Simulation summary

Q: What does transition-state theory on optB88-vdW//r²SCAN+rVV10 (no better than guessing on published processes) give for the initial uptake of bis(ethylcyclopentadienyl)ruthenium after the inhibitor (dimethylamino)trimethylsilane (100 Pa; a layer with a one-molecule gap in each cell wherever it stays) on bare ruthenium (0001) substrate compared with a beta-Si<sub>3</sub>N<sub>4</sub> (0001) substrate exposing 6.0 OH and 6.0 NH sites per nm² (precursor partial pressure 10 Pa) (remark: r2SCAN+rVV10 missed its lab check on sticking probabilities; first steps on ideal surfaces, not a film's selectivity; the limits are for a further step that takes 1 s or no time; the slab has a lower form; this approach missed its lab check on selectivity; uptake on Ru(0001) may be too high; uptake on hydroxylated Si3N4 is rough)?
A: The lower bound on log10 of the Ru(0001):hydroxylated Si<sub>3</sub>N<sub>4</sub> uptake-rate ratio at 150 °C is 0.0 and the upper bound on log10 of the Ru(0001):hydroxylated Si<sub>3</sub>N<sub>4</sub> uptake-rate ratio at 150 °C is 15.0.